Simulation summary

| Compound | Space group | Case | Functional | Remark | Result |
|---|---|---|---|---|---|
| ζ′-Au5Sn | - | Li_Au (next to 10 Au and 2 Sn), 1/20 substitution | SOGGA | - | mean density of states in a window of roughly ±0.4 eV centred on EF 0.289 states/eV per atom |
| GaAlS3 | Cmc21, orthorhombic | sheet, 1-layer-thick film | PBEsol+D3 | - | computed E_gap 2.88 eV |
| InGa4As5 | I-4m2 | S substituting for As (site 2 of 3), 1 in 15 | r²SCAN | - | lattice parameter a 4.074 Å; cell parameter along the c axis 28.89 Å; mean distance between the dopant and its 4 nearest neighbours 2.486 Å; change in average atomic volume 0.564 % |
| RbInP (0 1 0) | C2/m, monoclinic | 6.2 Å thin film | GGA-PBEsol | - | γ_surf 0.51 J/m^2 |
| La4Te3S (11-20) | R-3m, rhombohedral | 4.4 Å thin film | HSE | doubtful | mean density of states in a window of roughly ±0.2 eV centred on EF 0.689 states/eV per atom |
| NiCu8 (0 0 1) | I4/mmm, tetragonal | 7.1 Å thin film | r²SCAN | - | mean nearest-neighbour (NN) spacing 2.464 Å; geometric slab thickness excluding atomic radii 5.286 Å; separation of the closest pair of atoms 2.448 Å |
| CdPtRh2O6 | Cmmm, orthorhombic | - | WC | - | mean density of states in a window of roughly ±0.4 eV centred on EF 0.635 states/eV per atom |
| MnCoSe2 | P-4m2, tetragonal | sheet, 1-layer-thick film | r²SCAN+rVV10 | - | computed E_gap 0.00 eV |
| In4Al2N3P3 | Cm, monoclinic | neutral V_In (next to 3 N and 1 P), cell size N_atoms = 36 | HSEsol | - | mean density of states in a window of roughly ±0.4 eV centred on EF 0.184 states/eV per atom |
| Ru2CoAl3 | P4/nmm, tetragonal | neutral Al_Ru (site 2 of 2), 24-atom cell, μi = μi(pure element) | PET-OMat-S (machine-learned potential) | - | energy of formation 0.27 eV |
| rock-salt MnN | Fm-3m | F substituting for N, 1 in 16 | GGA-PBEsol | not the ground state | mean density of states in a window of roughly ±0.4 eV centred on EF 0.652 states/eV per atom; near-EF spin polarization -14.29 %; total magnetization of the cell 41.79 Bohr magnetons; largest single-site spin moment (m_max) 2.516 Bohr magnetons |
| Pd8In2Bi | P4/mmm, tetragonal | neutral Bi_i, 33-atom cell, μi = μi(pure element) | r²SCAN | - | energy of formation 1.58 eV |